Q: What does SG4 give for the Ti₃TaMo₈(001) surface (space group Immm) (t_film = 9.5 Å)?
A: The density of states within about 0.2 eV of the Fermi level is 1.035 states/eV per atom.

Q: What does AM05 give for Zr substituting for Ta (site 2 of 2) in Ta3N5 (space group Cmcm) (1 in 18)?
A: The computed widest gap near the Fermi level is 1.233 eV and the computed gap between filled and empty levels is 0.000 eV.